Computed values

* amorphous indium gallium oxide with an atomic In:Ga ratio of 2:1, In atom (neighbours O at 2.11, 2.15, 2.21, 2.26 and 2.26 Å; H at 1.85 Å; nearest metal Ga at 3.01 Å; 1.85 Å from the defect) at an O vacancy holding one H (charge -1; as H on metal; the missing O was bonded to 2 In and 1 Ga; nearest metals In at 1.9 Å, In at 2.0 Å, Ga at 2.8 Å, In at 3.4 Å and In at 3.4 Å): r²SCAN (remark: such values missed their lab check, which had only other elements; a learned potential made the glass; it may ionize in a larger cell; metals trap two of the electrons, and in HSE06 such forms are almost never as stable as charge +1; includes a lasting rearrangement of the glass) ¹¹⁵In nuclear quadrupole coupling constant (C_Q) 227 MHz, electric-field-gradient (EFG) asymmetry η 0.44
* amorphous indium zinc oxide with an atomic In:Zn ratio of 5:1, In atom (with a share of the trapped electrons; neighbours O at 2.09, 2.17, 2.17 and 2.17 Å; nearest metal In at 2.87 Å; 2.67 Å from the defect) at interstitial H (charge -1; as a hydroxyl; nearest metals Zn at 2.5 Å, Zn at 2.6 Å, In at 2.7 Å, In at 2.7 Å and In at 2.8 Å): r²SCAN (remark: such values missed their lab check, which had only other elements; a learned potential made the glass; it may ionize in a larger cell; metals trap two of the electrons, and in HSE06 such forms are almost never as stable as charge +1) ¹¹⁵In nuclear quadrupole coupling constant (C_Q) 121 MHz, electric-field-gradient (EFG) asymmetry η 0.84